According to DFT (r2SCAN), the point defect F_{i} in L12 HfAl3 has a single-atom fluorine binding energy in the host of 1.88 eV, a change in cell volume induced by one extra fluorine atom of 11.9 Å³ and a net cell magnetic moment change ΔM for one added F atom of 0.00 Bohr magnetons.
At the DFT (r2SCAN) level, Zn2Sn3O8 [P63mc] shows a ρ_calc of 6.49 g/cc, a formation energy with respect to competing phases of 84 meV/atom and a cohesive energy of 4.44 eV per atom.
At the DFT (r2SCAN) level, the (114) surface plane of Mn3Co4Al [I4/mmm] shows a workfunction of 4.5 eV.
According to hybrid DFT (HSE06), K2Sn2Se3 [I213] has a calculated smallest direct gap of 1.54 eV and a calculated fundamental gap including spin–orbit effects of 1.30 eV.